LaAsO4 (I41/amd), -3% biaxial strain in the (001) plane by BLYP => computed band gap 4.17 eV
Zn2SSe (Cmc21) by HSE06@PBE => computed band gap 2.56 eV